Simulation summary

Crystal, Symmetry, Method, Modulus of rigidity (G) [GPa], Modulus of elasticity in tension [GPa]
NaZr3O2N2, R-3m, r²SCAN, 95, 237